crystal & symmetry & case & method & remark & result \\
\hline
In$_{5}$Ga$_{3}$Se$_{5}$S$_{3}$ & P3m1 & - & RS-DDH & - & calculated widest gap in the density of states around E$_{F}$ 1.444 eV; calculated HOMO-LUMO gap 1.444 eV \\
Hf5S7Se3 & - & Br substituting for S (site 6 of 7) in a sheet, 1 in 14 & DFT-HSE06 & - & calculated widest gap in the density of states around E$_{F}$ 1.533 eV; calculated HOMO-LUMO gap 0.000 eV \\
Ge$_{5}$Si$_{2}$ & Cm & neutral missing Ge atom ($\mathrm{V_{Ge}}$) (site 7 of 10), periodic cell with 42 atoms & DFT-HSE06 & doubtful: the moment doesn't fit the electron count, so bands are partly filled on this k-mesh & calculated widest gap in the density of states around E$_{F}$ 0.207 eV; calculated HOMO-LUMO gap 0.000 eV; net spin magnetization integrated over the cell 1 Bohr magnetons; maximum atom-resolved spin moment 0.174 Bohr magnetons \\
indium gallium aluminum nitride (In$_{3}$Ga$_{3}$Al$_{2}$N$_{8}$) & C222 & B dopant on an Al site ($\mathrm{B_{Al}}$), doped with 12.5% boron & DFT-HSE06 & - & calculated widest gap in the density of states around E$_{F}$ 2.186 eV; calculated HOMO-LUMO gap 2.186 eV \\
Cs2AgCl7 & C2/m & neutral Cl vacancy (4-fold site), 30-atom cell & DFT-r2SCAN & - & calculated widest gap in the density of states around E$_{F}$ 0.929 eV; calculated HOMO-LUMO gap 0.000 eV \\
In3AlPAs3 & Pm & neutral In interstitial, 32-atom cell & DFT-HSE06 & - & calculated widest gap in the density of states around E$_{F}$ 0.528 eV; calculated HOMO-LUMO gap 0.000 eV \\
Ge$_{3}$Si$_{13}$ & Pmm2 & neutral Si-on-Ge antisite ($\mathrm{Si_{Ge}}$) (site 3 of 3), periodic cell with 32 atoms & GFN1-xTB (tight binding) & - & calculated widest gap in the density of states around E$_{F}$ 0.244 eV; calculated HOMO-LUMO gap 0.244 eV \\
Y5ScN6 & C2/m & Hf substituting for Y (site 3 of 3), 1 in 15 & DFT-HSE06 & - & calculated widest gap in the density of states around E$_{F}$ 0.950 eV; calculated HOMO-LUMO gap 0.000 eV \\